Al3N2Sb (P3m1) by r²SCAN -> ΔE_f -0.85 eV per atom
CaCd2ZnS4 (R3m) by LDA -> ΔE_f -1.01 eV per atom
Hf3SSeTe4 (P3m1) by HSE06 (remark: doubtful: it includes the strain energy of another functional's geometry) -> ΔE_f -1.19 eV per atom
Al3InNP3 (Cm) by PET-OMat-S (machine-learned potential) -> ΔE_f -0.55 eV per atom